Calculations on the Sc 2p core level of YSc3In4 (space group Pmma) (reference: scandium, in space group 194) with r²SCAN yield a BE relative to EF of 398.44 eV, a binding energy shift ΔEB of 0.14 eV, a ΔBE (initial-state contribution) of 0.50 eV and a core-hole screening contribution to the binding energy shift of -0.36 eV.
With r²SCAN+rVV10, we obtain for tetragonal ThNBr (space group P4/nmm) (600 K) a frequency at which the normalised accumulated lattice thermal conductivity for 100 nm crystallites reaches 50% of 88 1/cm and a frequency at which the normalised accumulated lattice thermal conductivity for 100 nm crystallites reaches 90% of 464 1/cm.
With HSE06 + spin-orbit coupling, we obtain for holes in BaTa2O3(AsO4)2 (space group R-3m) a S (600 K, doping 1e+18 cm⁻³) of 796 uV/K, a S (600 K, doping 1e+19 cm⁻³) of 598 uV/K, a S (600 K, doping 1e+20 cm⁻³) of 399 uV/K and a S (600 K, doping 1e+21 cm⁻³) of 201 uV/K.
Calculations on electron carriers in tetragonal SmAlGe (space group I4_1md) with r²SCAN + spin-orbit coupling (remark: The undoped crystal's own electrons and holes change the coefficient by 10 μV/K or more up to 10²⁰ per cm³ at 300 K, up to 10²⁰ at 600 K and up to 10²¹ at 900 K, and the second set's often at heavier doping and lower temperature too. Those values, of which some even have their sign reversed, hang on the overlap, and on giving electrons and holes the same relaxation time. r2SCAN can close a real gap. In the DFT code and without spin-orbit coupling, HSE06 gives these bands no gap) yield a peak relaxation-time-normalized power factor at 300 K of 36 ×10¹⁰ W/(m K² s), a peak relaxation-time-normalized power factor at 600 K of 89 ×10¹⁰ W/(m K² s) and a peak relaxation-time-normalized power factor at 900 K of 110 ×10¹⁰ W/(m K² s).
With HSE06 + spin-orbit coupling, we obtain for electron carriers in hexagonal KNbS2 (space group P6_3/mmc) a S (600 K, doping 1e+18 cm⁻³) of -710 uV/K, a S (600 K, doping 1e+19 cm⁻³) of -512 uV/K, a S (600 K, doping 1e+20 cm⁻³) of -317 uV/K and a S (600 K, doping 1e+21 cm⁻³) of -135 uV/K.
Calculations on tetragonal AgCuCdSiTe4 (space group I-4) with r²SCAN yield a Fröhlich polaron binding energy Ep (hole) of 6 meV and a Fröhlich polaron binding energy Ep (electron) of 3 meV.
With r²SCAN, we obtain for orthorhombic LaCrSe3 (space group Pnma) a per-axis rms displacement of La atoms from equilibrium at 0 K of 0.037 Å, a per-axis rms displacement of Cr atoms from equilibrium at 0 K of 0.042 Å and a per-axis rms displacement of Se atoms from equilibrium at 0 K of 0.041 Å.
Calculations on trigonal Ba3TeSe2 (space group P-3m1) (300 K) with r²SCAN+rVV10 yield a 3rd-order/2nd-order force ratio in percent for thermal displacements with classical statistics of 21, a four-phonon percentage of the total scattering rate of heat-carrying phonons of 15 and an off-diagonal contribution to lattice thermal conductivity in percent of 2.
With r²SCAN, we obtain for Cu2Si2AsP3 (space group C2) a vibrational Helmholtz free energy at 50 K of 47 meV atom⁻¹, a vibrational Helmholtz free energy at 100 K of 44 meV atom⁻¹, a vibrational Helmholtz free energy at 200 K of 31 meV atom⁻¹, a vibrational Helmholtz free energy at 298 K of 9 meV atom⁻¹, a vibrational Helmholtz free energy at 600 K of -100 meV atom⁻¹ and a vibrational Helmholtz free energy at 1000 K of -302 meV atom⁻¹.
Calculations on electron carriers in monoclinic VOF3 (space group P2_1/c) with r²SCAN + spin-orbit coupling (remark: The electrons are so heavy that they may hop rather than move in bands, which the calculation assumes) yield a S (600 K, doping 1e+18 cm⁻³) of -833 uV/K, a S (600 K, doping 1e+19 cm⁻³) of -634 uV/K, a S (600 K, doping 1e+20 cm⁻³) of -436 uV/K and a S (600 K, doping 1e+21 cm⁻³) of -234 uV/K.
With r²SCAN+rVV10 and r²SCAN, we obtain for tetragonal ZnInAlSe4 (space group I-4) (remark: signs depend on the cell's orientation) a piezoelectric modulus e14 of -0.17 C/m², a piezoelectric modulus e15 of 0.07 C/m², a piezoelectric modulus e31 of 0.05 C/m² and a piezoelectric modulus e36 of -0.23 C/m².
With r²SCAN, we obtain for tetragonal NaGdO2 (space group I4_1/amd) (600 K) an intragranular κ_lat along the a axis (grain size 100 nm) of 2.0 W/m-K, a lattice contribution to the thermal conductivity along b within one grain of size 100 nm of 2.0 W/m-K and a single-grain lattice thermal conductivity κl (c axis, 100 nm grain) of 1.9 W/m-K.